Computed values

Calculations on a C atom (in C5H5Ru; bonded to H, 2 C and Ru; one of 5 alike) of the adsorbed product of the step RuCp2 → Ru(C5H5)* + C5H5* on Ru(0001), with a quarter layer of O in hcp hollows (2×2) (coverage 0.99 per nm²) with PBEsol ΔSCF on r2SCAN+rVV10 geometries (remark: not checked against measurements; the product may have lower forms) yield a work-function-corrected C 1s BE shift (adsorbate-free surface Φ added) relative to C bonded to H, 2 C and Ru in gas-phase Ru(C5H5)2 of -0.31 eV.

Calculations on RuO4 adsorbed on a full inhibitor layer of pivalic acid (bound by tBuCOOH + OH* → C5H9O2* + H2O; 0.7 per nm²) on SiOCH model surface of methylated a-SiO2 (2.8 Si-CH3/nm², 1.4 OH/nm²) (simulation cell cross-section 1.45 nm²) with transition-state theory on ωB97M-V//r2SCAN+rVV10 (remark: not checked against measurements; one patch of a glass that a learned potential made; the slab may have a lower form; with estimated vibrations) yield an Arrhenius activation energy of molecular desorption at 250 °C of 0.49 eV, a log10(k_des/s⁻¹) for molecular desorption at 150 °C of 9.6, a log10(k_des/s⁻¹) for molecular desorption at 250 °C of 10.7 and a log10(k_des/s⁻¹) for molecular desorption at 350 °C of 11.4.